Calculated properties

Q: What does PET-OMat-S (machine-learned potential) give for Co₃Al₈ (C2/m)?
A: The volume is 13.5 Å³/atom.

Task: estimate the PBEsol+D3(BJ) result for Ga₂AlNAs₂(100) (I4̄m2) (film thickness 7.6 Å).
Answer: E_vac − EF 4.79 eV

Q: What does DFT (r2SCAN) give for ordered Sn₀.₂₅Si₀.₂₅Ge₀.₅(112̄0) (P3m1) (6.2 Å layer with hydrogen surface passivation)?
A: The computed lowest direct bandgap is 2.349 eV.

Task: estimate the DFT (PBE) result for cubic perovskite barium lithium fluoride.
Answer: low-frequency dielectric constant 18.3
Measurements on it find a static permittivity of 11.71 (cubic).

Task: estimate the DFT (PBEsol) result for half-Heusler ZrCoBi(110) (film thickness 8.7 Å).
Answer: ionization potential 4.08 eV

Q: What does DFT (PBEsol) give for the (110) face of mercury(II) telluride (HgTe) (F4̄3m) (film thickness 14.0 Å)?
A: The mean nearest-neighbor separation is 2.770 Å, the slab thickness between the outermost nuclei is 11.96 Å and the shortest interatomic distance is 2.754 Å.

Task: estimate the DFT (PBEsol) result for W substituting for Ti (site 3 of 3) in HfTi5N6 (P2/m) (10% W).
Answer: lattice constant a 5.233 Å, b 3.023 Å, c lattice constant 7.384 Å, ⟨d⟩ from the doped site to its 6 NNs 2.139 Å and volume change per atom 0.529 %

Q: What does DFT (PBEsol) give for EuAu₅ (P6/mmm) (remark: doubtful)?
A: The density of states N(E) averaged over approximately EF ± 0.4 eV is 1.001 states/eV per atom and the spin polarization near EF is 61.52 %.